DFT results

ruthenium (0001) surface, bare before adsorption, with 15.9 × 10¹⁴ O atoms/cm² adsorbed, in-plane supercell area: 0.76 nm2; r²SCAN+rVV10 (remark: from a provisional projection); mean O-Ru ICOHP (added O bonded to 3 Ru, in an hcp hollow): -3.59 eV; mean O-Ru bond order ICOBI (added O bonded to 3 Ru, in an hcp hollow): 0.49